Calculated properties

RPBE//r2SCAN+rVV10 predicts that a neutral Sb atom on Si's site in bare Si(111)-(2×2) surface with adatoms (lateral cell area of 1.54 nm²) (remark: r2SCAN+rVV10 missed its lab check) has a segregation energy from the sixth atomic layer to an adatom's place (negative if favourable) of -1.62 eV, a segregation energy from the sixth atomic layer to the top atomic layer (a site that bears an adatom) (negative if favourable) of -1.01 eV, a segregation energy from the sixth atomic layer to the top atomic layer (a threefold site) (negative if favourable) of -1.56 eV, a segregation energy from the sixth atomic layer to the second atomic layer (negative if favourable) of -0.67 eV and a segregation energy from the sixth atomic layer to the third atomic layer (negative if favourable) of -0.36 eV.